Simulation summary

When an O atom (bonded to 2 In, 1 Ga and 1 Zn at 1.88 to 2.23 Å) in amorphous InGaZnO4 (defect-free, quenched sample 2) is calculated with r2SCAN with semicore states (remark: such values missed their lab check; a learned potential made the glass), the quadrupole coupling C_Q of ¹⁷O is -2.20 MHz.